Calculated properties

| crystal | case | method | remark | result |
|---|---|---|---|---|
| the reaction HCN* → CH* + N* on Ir(111) precovered with 3.9 N per nm² | 1.03 nm² cell | harmonic transition-state theory on RPBE//rev-vdW-DF2 | the barrier may be too high, as the path starts above the reactants' lowest state; the layer rearranges into a higher form than its reference, and a lower one may exist | log10 k_fwd (s⁻¹) at 200 °C -3.7; log10 k_fwd (s⁻¹) at 300 °C -1.0; log10 k_fwd (s⁻¹) at 400 °C 0.8; log10 of the reverse rate coefficient in s⁻¹ per surface site at 300 °C, for unit coverages of the reacting species -0.9 |
| reaction Ru(MeCp)2* → Ru(cyclo[C(CH2)CHCHCHCH])(MeCp)* + H* on Ru(0001) precovered with 10.1 H per nm² | 1.59 nm² cell | harmonic transition-state theory on RPBE//rev-vdW-DF2 | the search may have missed a lower arrangement of the layer; may be too fast, as any rise to the separated fragments isn't counted; the reactant is unbound in this method, so this means little | log10 k_fwd (s⁻¹) at 200 °C 5.5; log10 k_fwd (s⁻¹) at 300 °C 6.8; log10 k_fwd (s⁻¹) at 400 °C 7.7 |
| breakup of surface-bound Rh(CH₂CHCH₂)(CO)₂ into adsorbed Rh(CH₂CHCH₂)(CO) and CO fragments on the (211) face of rhodium already carrying 1.9 CH₂CHCH₂ per square nanometer | 1.07 nm² cell | harmonic transition-state theory on RPBE//rev-vdW-DF2 | the layer rearranges into a higher form than its reference, and a lower one may exist; may be too fast, as any rise to the separated fragments isn't counted | log10 k_fwd (s⁻¹) at 200 °C 11.0; log10 k_fwd (s⁻¹) at 300 °C 11.4; log10 k_fwd (s⁻¹) at 400 °C 11.7; log10 of the probability of reaction per impinging gas molecule at 300 °C, provided the layer does not block it -0.1 |
| reaction Mo(CH2CHCH2)Cp(CO)2* → Mo(CH2CHCH2)Cp(CO)* + CO* on Mo(321) precovered with 1.8 (Cp) per nm² | 1.67 nm² cell | harmonic transition-state theory on rev-vdW-DF2 | this method missed its lab check on clean surfaces' barriers; an adsorbate's ring lies on the surface, and has nearly left its metal; it may split as it lands; may be too fast, as any rise to the separated fragments isn't counted | log10 k_fwd (s⁻¹) at 200 °C 8.2; log10 k_fwd (s⁻¹) at 300 °C 9.1; log10 k_fwd (s⁻¹) at 400 °C 9.8 |
| reaction Ru(acac)3* → Ru(acac)2* + acac* on Al-terminated RuAl(100) precovered with 4.3 C2H5 per nm² | 1.61 nm² cell, acac: acetylacetonate | harmonic transition-state theory on r2SCAN+rVV10//rev-vdW-DF2 | the same calculation in rev-vdW-DF2 missed its lab check on clean surfaces' barriers; a lower path may have been missed; only an estimate, as no saddle converged; may be too fast, as any rise to the separated fragments isn't counted | log10 k_fwd (s⁻¹) at 200 °C -7.1; log10 k_fwd (s⁻¹) at 300 °C -3.5; log10 k_fwd (s⁻¹) at 400 °C -1.1; log10 of the probability of reaction per impinging gas molecule at 300 °C, provided the layer does not block it -19.2 |
| CHNH₂* dissociation to NH₂* + CH* on NiAl(100)-Al | - | harmonic transition-state theory on RPBE//rev-vdW-DF2 | - | log10 k_fwd (s⁻¹) at 200 °C 5.4; log10 k_fwd (s⁻¹) at 300 °C 6.9; log10 k_fwd (s⁻¹) at 400 °C 8.0; log10 of the reverse rate coefficient in s⁻¹ per surface site at 300 °C, for unit coverages of the reacting species -6.8 |
| surface reaction CCCHC(CF)O* → CCCHC(C)O* + F* over θ-CuAl₂(101) (Al/Cu termination) | - | harmonic transition-state theory on optB88-vdW//rev-vdW-DF2 | the same calculation in rev-vdW-DF2 missed its lab check on barriers; the surface itself rearranges | log10 k_fwd (s⁻¹) at 200 °C 6.2; log10 k_fwd (s⁻¹) at 300 °C 7.3; log10 k_fwd (s⁻¹) at 400 °C 8.0; log10 of the reverse rate coefficient in s⁻¹ per surface site at 300 °C, for unit coverages of the reacting species -11.5 |
| the reaction Al(iPr-amd)(C2H5)* → Al(iPr-amd)* + C2H5* on Al-terminated Ni2Al3(10-11) | iPr-amd: N,N'-diisopropylacetamidinate | harmonic transition-state theory on rev-vdW-DF2 | this method missed its lab check on barriers; the barrier may be far too high, as the top wasn't joined to the reactant; no saddle, as the path falls straight to the products | log10 k_fwd (s⁻¹) at 200 °C 5.1; log10 k_fwd (s⁻¹) at 300 °C 7.0; log10 k_fwd (s⁻¹) at 400 °C 8.3; log10 of the reverse rate coefficient in s⁻¹ per surface site at 300 °C, for unit coverages of the reacting species 7.9 |
| the reaction MoF6* + H* → MoF5* + HF* on Mo/Si-terminated tetragonal MoSi2(110) | - | harmonic transition-state theory on RPBE//rev-vdW-DF2 | the saddle is only one stage's, and another may be higher; a lower path, on which other bonds change too, may exist; DFT didn't follow the whole path; the saddle is mainly another motion than the bond's breaking | log10 k_fwd (s⁻¹ per site, unit coverages) at 200 °C 2.7; log10 k_fwd (s⁻¹ per site, unit coverages) at 300 °C 4.7; log10 k_fwd (s⁻¹ per site, unit coverages) at 400 °C 6.1; log10 of the reverse rate coefficient in s⁻¹ per surface site at 300 °C, for unit coverages of the reacting species 1.4 |
| dissociation of adsorbed Si₂Cl₆ into 2 SiCl₃* on Si-terminated CoSi₂(111) precovered with 5.4 CH₂CHCH₂ nm⁻² | 1.12 nm² cell | harmonic transition-state theory on r2SCAN+rVV10//rev-vdW-DF2 | the same calculation in rev-vdW-DF2 missed its lab check on clean surfaces' barriers; the surface itself rearranges; no saddle, and the path may rise further; may be too fast, as any rise to the separated fragments isn't counted | log10 k_fwd (s⁻¹) at 200 °C -13.9; log10 k_fwd (s⁻¹) at 300 °C -8.9; log10 k_fwd (s⁻¹) at 400 °C -5.4; log10 of the probability of reaction per impinging gas molecule at 300 °C, provided the layer does not block it -20.9 |
| *Ti(CH₃)Cl₃ decomposition to *TiCl₃ + *CH₃ over the Al-terminated (110) facet of Al₃Ti already covered by 10.7 C adatoms per nm² | 1.4 nm² cell | harmonic transition-state theory on optB88-vdW//rev-vdW-DF2 | the same calculation in rev-vdW-DF2 missed its lab check on clean surfaces' barriers; the surface itself rearranges; the layer rearranges into a lower form than its reference; an adsorbed state may be short-lived; it may split as it lands; the layer has a lower arrangement that the search missed; counts from the reactant's rearranged layer; the top may be too high, as its layer is in a higher form than the reactant's; may include a further rebuilding of the surface | log10 k_fwd (s⁻¹) at 200 °C 7.6; log10 k_fwd (s⁻¹) at 300 °C 8.7; log10 k_fwd (s⁻¹) at 400 °C 9.4 |